| Compound | Case | Functional | Remark | Result |
|---|---|---|---|---|
| dissociation of adsorbed SiF3N(CH3)2 into adsorbed N(CH3)2 and SiF3 on the (110) surface of tetragonal MoSi2, Mo/Si-terminated | - | optB88-vdW//rev-vdW-DF2 | the same calculation in rev-vdW-DF2 missed its lab check; DFT didn't follow the whole path | energy barrier for the surface reaction from the adsorbed initial state 0.43 eV; transition-state energy relative to the gas-phase reactant -0.39 eV |
| reaction Rh(EtCp)(cod)* → Rh(cod)* + (EtCp)* on Rh(100) | cod: 1,5-cyclooctadiene | rev-vdW-DF2 | this method missed its lab check; an adsorbed state has a lower form, perhaps behind a barrier; only an estimate, as no saddle converged | energy barrier for the surface reaction from the adsorbed initial state 0.37 eV |